First-principles data

tetragonal KN3(101) on top of monoclinic In2Ge2O7(110) / r²SCAN+rVV10 with HSE06 band edges / VBO (film relative to the substrate): 1.47 eV / CBO (film relative to the substrate): 3.11 eV
MAX-phase V2GaC(0001)/cubic Ge(111) interface / r²SCAN+rVV10 with HSE06 band edges (remark: this method failed a lab check: a barrier's change between two metals on one substrate) / Schottky barrier Φ_n: 0.648 eV / Schottky barrier Φ_p: 0.0227 eV
Mo0.75W0.25S2 on PtTe2 / r²SCAN+rVV10 / adhesion energy: 16.0 meV Å⁻² / van der Waals gap: 3.55 Å / interlayer dipole step: 0.108 eV
tetragonal Ir3Si(001)/monoclinic YTaO4(001) interface / r²SCAN+rVV10 with HSE06 band edges (remark: this method failed a lab check: a barrier's change between two metals on one substrate) / Schottky barrier Φ_n: 2.15 eV / Schottky barrier Φ_p: 3.48 eV
Zn0.25Cd0.75Se/Cd0.125Mg0.875Se on Zn0.25Cd0.75Se(001) / HSE06 + spin-orbit coupling / CBO (second layer relative to the first layer): 0.916 eV / VBO (first layer relative to the second layer): 0.668 eV / computed E_g(first layer): 1.54 eV / computed E_g(second layer): 3.12 eV
cubic Ar(111) on top of tetragonal SnO2(100) / r²SCAN+rVV10 with HSE06 band edges / VBO (film relative to the substrate): -1.83 eV / CBO (film relative to the substrate): 5.72 eV
film of hexagonal BN(0001) on monoclinic LuTaO4(010) / r²SCAN+rVV10 / W_sep: 0.310 J/m² / shortest nearest-neighbor distance across the interface: 2.65 Å / dipole potential step across the interface: -0.258 eV
film of orthorhombic Fe3Al2Si4(001) on hexagonal WC(10-10), lattice match 2 / r²SCAN+rVV10 / W_sep: 4.14 J/m² / shortest nearest-neighbor distance across the interface: 1.97 Å / Φ(film) − Φ(substrate): -1.37 eV
film of tetragonal CuGaTe2(110) on cubic CdS(110) / r²SCAN+rVV10 / W_sep: 1.05 J/m² / shortest nearest-neighbor distance across the interface: 2.25 Å / dipole potential step across the interface: -0.111 eV
film of hexagonal Tb(10-11) on hexagonal CdSe(10-10) / r²SCAN+rVV10 / shortest nearest-neighbor distance across the interface: 2.76 Å / dipole potential step across the interface: -1.46 eV
Ca/a-HfSiO4 stack / r2SCAN (remark: a learned potential made the glass; this method failed a lab check: effective work function on HfO₂) / effective metal work function: 3.63 eV
Al(111)/SrF2(110) (fluorite type) stack / r²SCAN+rVV10 / interlayer distance at the interface: 2.56 Å
orthorhombic Ba2TiS4 in Pnma, No. 62 / TASK / computed direct–fundamental bandgap difference (TASK): 0.01 eV
film of fcc Cu(111) on ζ-Fe2N-type V2C(010) / r²SCAN+rVV10 / W_sep: 3.66 J/m² / shortest nearest-neighbor distance across the interface: 2.03 Å / Φ(film) − Φ(substrate): 1.28 eV
Fd-3m LuIr2(110) on Fd-3m La2Zr2O7(110) / r²SCAN+rVV10 / shortest nearest-neighbor distance across the interface: 2.06 Å / dipole potential step across the interface: 1.31 eV
film of cubic Cs2SnCl6(111) on hexagonal InN(0001)A / r²SCAN+rVV10 / W_sep: 0.719 J/m² / shortest nearest-neighbor distance across the interface: 1.76 Å
film of face-centered cubic Au(111) on rhombohedral RbErO2(0001) / r²SCAN+rVV10 / shortest nearest-neighbor distance across the interface: 3.41 Å / dipole potential step across the interface: 3.74 eV
P-421m BaSe3(100) on F-43m InAs(111)A / r²SCAN+rVV10 with HSE06 band edges / VBO (film relative to the substrate): -0.291 eV / CBO (film relative to the substrate): 1.28 eV
high-temperature BaSiO3(001) on top of cubic BaO(100) / r²SCAN+rVV10 with HSE06 band edges / VBO (film relative to the substrate): -2.09 eV / CBO (film relative to the substrate): 1.14 eV
Cu(111) on CaF2(111) (fluorite structure) / r²SCAN+rVV10 with HSE06 band edges / Schottky barrier Φ_n: 4.03 eV
film of cubic LaPd3(110) on cubic FeCo(110) / r²SCAN+rVV10 / W_sep: 3.80 J/m² / shortest nearest-neighbor distance across the interface: 2.49 Å / Φ(film) − Φ(substrate): -0.660 eV
film of hexagonal AlN(10-10) on orthorhombic Li2PdO2(001), lattice match 2 / r²SCAN+rVV10 / W_sep: 2.15 J/m² / shortest nearest-neighbor distance across the interface: 1.82 Å / dipole potential step across the interface: 2.42 eV
Im-3m V(111) on P63/mmc WS2(0001) / r²SCAN+rVV10 / shortest nearest-neighbor distance across the interface: 2.25 Å / dipole potential step across the interface: -0.759 eV
face-centered cubic Al(110)/β-Li3Sb(111) interface, lattice match 2 / r²SCAN+rVV10 with HSE06 band edges (remark: this method failed a lab check: a barrier's change between two metals on one substrate) / Schottky barrier Φ_n: 0.693 eV / Schottky barrier Φ_p: 0.335 eV